First-principles data

Formula, Symmetry, Case, Method, Remark, Result
monoclinic ZrO2, P21/c, "N on O's site, on the O site with 3 Zr neighbours at a mean 2.09 Å, net spin 0 μB at charge +5 and 1 μB at charge +4", r²SCAN, it has rearranged away from the named sites; a lower electronic state was found; such values missed their lab check, "Franck–Condon energy EFC in final charge state +5, from the ground-state geometry of initial charge state +4 1.04 eV; SHR in charge state +5, from the geometry of charge state +4 23; effective vibrational quantum ħΩ at charge +5 along the generalized coordinate Q between charge states +5 and +4 39 meV; Franck–Condon energy EFC in final charge state +4, from the ground-state geometry of initial charge state +5 1.26 eV; SHR in charge state +4, from the geometry of charge state +5 26; effective vibrational quantum ħΩ at charge +4 along the generalized coordinate Q between charge states +5 and +4 44 meV"
TiN (titanium nitride), Fm-3m, Ca replacing Ti (Ca_Ti), PBEsol on r²SCAN geometries, not checked against measurements, solution energy of Ca relative to bulk Ca and bulk Ti 2.40 eV
ZnO (zinc oxide), -, "Ag–vacancy complex (Ag_Zn–V_O), charge 0, spin 1/2, about Cs symmetry, nucleus: O with 4 Zn at 1.93 to 1.99 Å, 3.13 Å from the atom with the most spin", HSE06, this charge is never the stable one, p contribution to the site's PAW-sphere spin magnetisation 0.028 electrons
bixbyite indium(III) oxide, -, "Ir replacing In (Ir_In), 6-fold O-coordinated In site, mean distance 2.18 Å, total magnetic moment 2 μB for q = +2 and 1 μB for q = +1", DD-r²SCAN, -, "generalised configuration coordinate offset ΔQ between the +2 and +1 charge states 1.73 amu^½ Å; largest atom displacement on changing charge state, +2/+1 0.14 Å"
short-circuited Mo(110)/Hf0.5Zr0.5O2(001)/Mo(110) capacitor with a polar Pca2_1 film, -, "8 cation layers, ordered alloy, bcc Mo lattice-matched to the film, abrupt monodomain, P measured from cubic fluorite, top interface fully Nb-substituted in its outermost cation plane plus an extra 1/2 O per outermost cation, polarization directed away from the top interface", LDA on r²SCAN+rVV10 geometries, not checked against measurements, "ΔΦBn (top interface, vs. stoichiometric interface) 0.51 eV"
single In adatom supported on a WSe2 monolayer sheet, -, -, PBEsol, the same calculation in r2SCAN+rVV10 missed its lab check on metal adatoms, "adatom adsorption energy, E_ads = E(slab+atom) − E(slab) − E(atom) -0.976 eV"
gas-phase dissociative electron attachment e⁻ + Sc(OH)(OiPr)2 → Sc(OiPr)2⁻ + OH, -, -, B2GP-PLYP-D3(BJ)//ωB97X-D3(BJ), not checked against measurements, "Eth (thermochemical, 0 K) 4.78 eV"
bare (110)-oriented copper surface, -, "Si atom (in SiH3; bonded to 3 H, and to 5 Cu of the surface) of the adsorbed product of the step SiH4 → SiH3* + H*, coverage 0.93 × 10¹⁴ cm⁻²", RPBE ΔSCF on r²SCAN+rVV10 geometries, "its lab check passed, but had no case like this; the product may have lower forms", "binding energy of the Si 2p3/2 photoemission line (zero at the Fermi level, calibrated using one measured line) 100.08 eV"
stack of two identically oriented BN monolayers gliding from the Ab Bc to the Ab Ca arrangement, -, "with -2% biaxial strain applied, stacking notation starts at the bottom, capitals mark anions", rev-vdW-DF2, not checked against measurements; this method probably binds layers somewhat too strongly, Eb 20.53 meV/Å²; sliding energy barrier 3.83 meV per unit cell; interlayer sliding barrier per unit area 0.731 meV/Å²
Al8 As7 Sb1, F-43m, "Ta replacing Al (Ta_Al), ordered alloy, 16e site, 4 As neighbours at a mean 2.48 Å", r²SCAN, the spin is unsure, number of singly occupied orbitals in the +2 charge state 0.0; number of singly occupied orbitals in the +1 charge state 1; number of singly occupied orbitals in the 0 charge state 2; Ta local moment for q = +1 (PAW sphere) 0.68 Bohr magnetons; Ta local moment for q = 0 (PAW sphere) 1.23 Bohr magnetons
GaN (gallium nitride), -, "Mg–Mn complex (Mg_Ga–Mn_Ga), charge +1, spin 1, about Cs symmetry, nucleus: N with 1 Mn at 1.76 Å, 2 Ga at 2.02 Å and 1 Mg at 2.14 Å, 1.76 Å from the atom with the most spin", r²SCAN on HSE06 geometries, -, integrated spin magnetization in the atom's Voronoi volume 0.005 electrons
Ge(100)-(2×1):H with H–Ge–Ge–H dimers, -, "surface Ge atom (bonded to 3 Ge, and to O of the adsorbate; 0.1 Å below the adsorbate-free surface's top heavy atom) beside reacted O3 (turned into HO3 (with H from the slab, on Ge)), coverage 0.78 × 10¹⁴ cm⁻²", r²SCAN+rVV10, other products may be lower, lower end of the Ge–Ge bond-length range 2.44 Å; longest Ge-Ge bond distance 2.51 Å; surface–adsorbate Ge–O bond length 1.84 Å
InSb (F-43m) with Sn on 3.12% of the Sb sites (4.5×10²⁰ cm⁻³), -, "periodic array of neutral dopants, at the undoped r2SCAN+rVV10 lattice, no spin-orbit coupling", LAK on r²SCAN geometries, the same calculation in HSE06 missed its lab check, computed doped-minus-undoped band gap difference using the host-like band edges -0.033 eV
HfO2 (hafnia), Pca21, "Al replacing Hf (Al_Hf), total spin moment of 1 μB in the 0 charge state and 0 μB in the -1 charge state", HSE06, the same atoms are lower as another defect, (0/−) CTL above the VBM 1.03 eV; (0/−) CTL below the CBM 5.06 eV
vapor-phase oxidative addition (OA) step RhH(PF3)3 + H2 → RhH3(PF3)3, -, -, ωB97X-D3(BJ), -, "S(TS) − ΣS(isolated starting reactants) at 298 K and 1 bar for step 2 of 2 on the singlet path -125.7 J/(mol K); zero-point energy contribution to the transition-state enthalpy relative to the separated reactants (singlet pathway, step 2 of 2) 12.1 kJ/mol"
InGaZnO4 (IGZO), P2/m, "W–O complex (W_In–O_i), ordered cation arrangement, at the In site with 6 O nearest neighbours, mean distance 2.19 Å, net magnetization 0 μB in charge state +1 and 1 μB in charge state 0, metastable structure in charge state +1", r²SCAN, one charge would lose its carrier to a band; this method missed its lab check, (+/0) CTL above the VBM 1.93 eV; (+/0) CTL below the CBM -0.13 eV